Simulation summary

* (0001) face of beta-Si$_{3}$N$_{4}$ carrying 6.0 NH$_{2}$ and 6.0 NH groups per square nanometer, etch step (*N)2(*NH)GeF + HF(g) + H2O(g) → (*N)2GeF2···*NH2 + H2O(g) (HF adding across the Ge-N back bond (to *NH), with H2O as the proton's relay; Ge in place of the reacting Si atom), supercell cross-section 1.50 nm²: RPBE//r2SCAN+rVV10 (remark: not checked against measurements; a proton is already shared or passed in the adsorbed state) co-adsorption energy of the two reactant molecules (negative if bound) -0.61 eV